crystal, system, method, remark, result
low-density amorphous structure of InGaZnO4 at 4.75 grams per cubic centimetre, "O atom (bonded to 3 In; 3.41 Å from the defect) at an O vacancy holding one H (charge -1; as H on metal; the missing O was bonded to 2 In and 1 Ga; nearest metals Ga at 1.9 Å, In at 2.0 Å, In at 2.2 Å, Zn at 3.3 Å and Zn at 3.4 Å)", LAK on r2SCAN geometries, "such values missed their lab check; a learned potential made the glass; the structure isn't a minimum in HSE06; metals trap two of the electrons, and in HSE06 such forms are almost never as stable as charge +1", electric quadrupole coupling constant C_Q of the O-17 nucleus 4.92 MHz
amorphous 2:1:2 indium-gallium-zinc oxide, "O atom (bonded to 2 In and 2 Zn at 1.97 to 2.15 Å), defect-free, quenched sample 3", HSE06 on r2SCAN geometries, such values missed their lab check; a learned potential made the glass, electric quadrupole coupling constant C_Q of the O-17 nucleus -1.73 MHz
amorphous 1:3:2 indium-gallium-zinc oxide, "O atom (bonded to 2 Ga and 1 Zn at 1.90 to 1.98 Å), defect-free, quenched sample 1", r2SCAN with semicore states, such values missed their lab check; a learned potential made the glass, electric quadrupole coupling constant C_Q of the O-17 nucleus 4.65 MHz
amorphous Ga-Zn oxide (Ga:Zn = 1:5), "O atom (bonded to 4 Zn; 3.04 Å from the defect) at interstitial H (charge +1; as a hydroxyl; nearest metals Zn at 2.3 Å, Zn at 2.4 Å, Zn at 2.5 Å, Zn at 2.7 Å and Zn at 2.7 Å)", r²SCAN, "such values missed their lab check; a learned potential made the glass; includes a lasting rearrangement of the glass; the sign means little, as η is near 1", electric quadrupole coupling constant C_Q of the O-17 nucleus -2.25 MHz; ηQ 0.96
amorphous 4:2:3 indium-gallium-zinc oxide, "O atom (bonded to 3 In and 1 Zn; 3.63 Å from the defect) at interstitial H (charge -1; as H on metal; nearest metals In at 1.9 Å, Ga at 2.0 Å, Ga at 2.1 Å, Ga at 2.8 Å and Zn at 3.4 Å)", HSE06 on r2SCAN geometries, such values missed their lab check; a learned potential made the glass; usually not the lowest form at this charge, electric quadrupole coupling constant C_Q of the O-17 nucleus 1.44 MHz
amorphous 2:2:1 indium-gallium-zinc oxide, "O atom (bonded to 2 In and 2 Ga; to 1 In and 2 Ga without the defect; 2.69 Å from the defect) at interstitial H (charge -1; as H on metal; nearest metals Ga at 1.7 Å, Zn at 1.7 Å, In at 3.0 Å, Ga at 3.0 Å and In at 3.2 Å)", LAK on r2SCAN geometries, such values missed their lab check; a learned potential made the glass; usually not the lowest form at this charge; includes a lasting rearrangement of the glass, electric quadrupole coupling constant C_Q of the O-17 nucleus 2.92 MHz
amorphous indium-gallium oxide (1:1 In:Ga), "O atom (bonded to 2 In and 2 Ga; 3.82 Å from the defect) at an O vacancy holding one H (charge +1; as H on metal; the missing O was bonded to 1 In and 2 Ga; nearest metals Ga at 1.8 Å, Ga at 2.2 Å, In at 2.5 Å, Ga at 2.8 Å and In at 3.6 Å)", HSE06 on r2SCAN geometries, such values missed their lab check; a learned potential made the glass, electric quadrupole coupling constant C_Q of the O-17 nucleus 2.34 MHz
amorphous 2:1:1 indium-gallium-zinc oxide, "O atom (bonded to 2 Ga and 1 Zn; to 1 In, 2 Ga and 1 Zn without the defect; 1.97 Å from the defect) at interstitial H (charge -1; as a hydroxyl; nearest metals Ga at 2.4 Å, Ga at 2.7 Å, In at 2.7 Å, Ga at 2.8 Å and Ga at 3.1 Å)", r²SCAN, "such values missed their lab check; a learned potential made the glass; the structure isn't a minimum in HSE06; it may ionize in a larger cell; metals trap two of the electrons, and in HSE06 such forms are almost never as stable as charge +1", electric quadrupole coupling constant C_Q of the O-17 nucleus 3.95 MHz; ηQ 0.88
amorphous In-Zn oxide (In:Zn = 1:3), "O atom (bonded to 1 In and 3 Zn; 2.64 Å from the defect) at interstitial H (charge -1; as H on metal; nearest metals Zn at 1.7 Å, Zn at 1.7 Å, Zn at 2.6 Å, In at 3.0 Å and Zn at 3.1 Å)", HSE06 on r2SCAN geometries, such values missed their lab check; a learned potential made the glass; usually not the lowest form at this charge; includes a lasting rearrangement of the glass, electric quadrupole coupling constant C_Q of the O-17 nucleus 3.52 MHz
amorphous 5:1:3 indium-gallium-zinc oxide, "O atom (bonded to 2 In and 2 Zn; 3.25 Å from the defect) at an O vacancy (charge 0; the missing O was bonded to 2 In, 1 Ga and 1 Zn; nearest metals Ga at 1.8 Å, In at 2.1 Å, In at 2.1 Å, Zn at 2.5 Å and Ga at 3.5 Å)", LAK on r2SCAN geometries, such values missed their lab check; a learned potential made the glass, electric quadrupole coupling constant C_Q of the O-17 nucleus 1.68 MHz
Ga2O3 in the amorphous phase, "O atom (bonded to 3 Ga; 3.12 Å from the defect) at an O vacancy (charge 0; the missing O was bonded to 2 Ga; nearest metals Ga at 1.3 Å, Ga at 1.6 Å, Ga at 3.0 Å, Ga at 3.5 Å and Ga at 3.7 Å)", LAK on r2SCAN geometries, such values missed their lab check; a learned potential made the glass; includes a lasting rearrangement of the glass, electric quadrupole coupling constant C_Q of the O-17 nucleus 4.99 MHz
amorphous 1:1:2 indium-gallium-zinc oxide, "O atom (bonded to 1 In, 1 Ga and 1 Zn at 1.82 to 2.09 Å), defect-free, quenched sample 6", r²SCAN, such values missed their lab check; a learned potential made the glass, electric quadrupole coupling constant C_Q of the O-17 nucleus 4.65 MHz; ηQ 0.64
amorphous 3:1:2 indium-gallium-zinc oxide, "O atom (bonded to 2 In and 1 Ga; 3.53 Å from the defect) at interstitial H (charge +1; as a hydroxyl; nearest metals Ga at 2.7 Å, In at 2.8 Å, In at 2.8 Å, In at 2.8 Å and Zn at 2.9 Å)", HSE06 on r2SCAN geometries, such values missed their lab check; a learned potential made the glass; includes a lasting rearrangement of the glass, electric quadrupole coupling constant C_Q of the O-17 nucleus 4.56 MHz
amorphous indium-zinc oxide (1:5 In:Zn), "O atom (bonded to 1 In and 4 Zn at 1.91 to 2.31 Å), defect-free, quenched sample 2", LAK on r2SCAN geometries, such values missed their lab check; a learned potential made the glass, electric quadrupole coupling constant C_Q of the O-17 nucleus 2.44 MHz
amorphous indium-gallium oxide (1:5 In:Ga), "O atom (bonded to 1 In and 2 Ga; 3.39 Å from the defect) at an O vacancy (charge +2; the missing O was bonded to 2 In and 2 Ga; nearest metals Ga at 2.0 Å, In at 2.4 Å, In at 3.0 Å, Ga at 3.1 Å and In at 3.3 Å)", LAK on r2SCAN geometries, such values missed their lab check; a learned potential made the glass; includes a lasting rearrangement of the glass, electric quadrupole coupling constant C_Q of the O-17 nucleus 5.31 MHz
amorphous In-Ga-Zn oxide (In:Ga:Zn = 10:1:1), "O atom (bonded to 4 In; 3.11 Å from the defect) at an O vacancy holding one H (charge +1; as H on metal; the missing O was bonded to 4 In; nearest metals In at 2.0 Å, In at 2.3 Å, In at 2.6 Å, In at 2.7 Å and Ga at 3.4 Å)", r²SCAN, such values missed their lab check; a learned potential made the glass, electric quadrupole coupling constant C_Q of the O-17 nucleus 3.41 MHz; ηQ 0.85
amorphous 3:1:1 indium-gallium-zinc oxide, "O atom (bonded to 3 In at 2.09 to 2.10 Å), defect-free, quenched sample 3", r²SCAN, such values missed their lab check; a learned potential made the glass, electric quadrupole coupling constant C_Q of the O-17 nucleus 5.37 MHz; ηQ 0.49
amorphous 3:2:1 indium-gallium-zinc oxide, "O atom (bonded to 3 Ga; 2.39 Å from the defect) at an O vacancy holding one H (charge -1; as H on metal; the missing O was bonded to 2 In and 2 Ga; nearest metals In at 2.0 Å, In at 2.3 Å, Ga at 2.3 Å, Ga at 2.3 Å and In at 2.9 Å)", LAK on r2SCAN geometries, "such values missed their lab check; a learned potential made the glass; it may ionize in a larger cell; metals trap two of the electrons, and in HSE06 such forms are almost never as stable as charge +1", electric quadrupole coupling constant C_Q of the O-17 nucleus 5.05 MHz
amorphous 1:2:1 indium-gallium-zinc oxide, "O atom (bonded to 2 In and 1 Ga; 3.08 Å from the defect) at interstitial H (charge -1; as H on metal; nearest metals Ga at 1.6 Å, Ga at 2.4 Å, Ga at 2.7 Å, Ga at 2.8 Å and Zn at 3.4 Å)", LAK on r2SCAN geometries, such values missed their lab check; a learned potential made the glass; usually not the lowest form at this charge, electric quadrupole coupling constant C_Q of the O-17 nucleus 5.33 MHz